Simulation summary

According to DFT (r2SCAN), an O atom (bonded to 1 In, 1 Ga and 1 Zn; 3.23 Å from the defect) at interstitial H (charge -1; as a hydroxyl; nearest metals Ga at 2.3 Å, Ga at 2.6 Å, Zn at 2.6 Å, Ga at 2.7 Å and In at 2.9 Å) in amorphous InGaZnO_x (In/Ga/Zn molar ratio 3/2/1) (remark: not checked against measurements; a learned potential made the glass; it may ionize in a larger cell; metals trap two of the electrons, and in HSE06 such forms are almost never as stable as charge +1; without the cell's charged background, about 0.2 eV higher per unit of positive charge; with the core hole its sign may differ) has an O 1s BE shift (initial state only) vs. mean O BE of the defect-free film of -0.24 eV and an initial-state O 1s core-level binding energy shift relative to the same atom in the defect-free structure of 0.03 eV.